DFT results

Compound  Space group  Case  Functional  Remark  Result  measured
CoCrS2Br2  #11  two-dimensional (2D) nanosheet, 1 layer  rev-vdW-DF2  -  largest spin moment on one atom 2.826 μB  -
ZnCdHg2Te4  #111  -  vdW-DF-C09  doubtful: it includes the strain energy of another functional's geometry  energy of mixing from ZnHg3Te4 and ZnCd3Te4 in the P-43m structure -1.108 meV/atom  -
BaGd2PdO5  #127  Ca at the Ba position, 1 in 4  DFT (r2SCAN)  -  net spin moment of the cell 56 μB; largest spin moment on one atom 6.905 μB  -
Zr6AlO(11-20) surface  #148  4.2 Å film  hybrid DFT (HSE06)  -  density of states within about 0.2 eV of the Fermi level 0.811 states/eV per atom  -
LaLuO3  #148  -  HSE12s  -  calculated smallest direct gap 6.171 eV  LaLuO3 (perovskite, Pnma): optical gap 5.6 eV
SrCa3Cu2Sb2  #115  -  HSE12s  doubtful: it includes the strain energy of another functional's geometry  energy of mixing from Sr2CuSb and Ca2CuSb in the Fm-3m structure 9.192 meV/atom  -
ZrTa2N(100) surface  #129  4.9 Å film  BEEF-vdW  doubtful: it includes the strain energy of another functional's geometry  surface energy 2.55 J/m2  -
monoclinic Pb2CoTeO6  #12  neutral O vacancy defect (site 1 of 2), 30-atom cell, from the pure elements  DFT (PBEsol)  -  defect formation energy 2.19 eV  -
Zn3Cd5S8  Cm  -  DFT (PBEsol)  -  hole mass (harmonic mean over directions) 0.370 m_e; energy of mixing from ZnS and CdS in the P63mc structure 15.20 meV/atom  -
Ga5Al3P5As3  #1  -  r2SCAN+D4  -  calculated widest gap near the Fermi level 0.769 eV; calculated gap between filled and empty levels 0.769 eV  -
L21 ScPd2Ga(110) surface  -  15.6 Å film  DFT (PBEsol)  -  density of states within about 0.2 eV of the Fermi level 0.538 states/eV per atom  -
ScHfPt  #62  neutral Pt vacancy defect, 24-atom cell  DFT (PBEsol)  -  density of states within about 0.4 eV of the Fermi level 0.789 states/eV per atom  -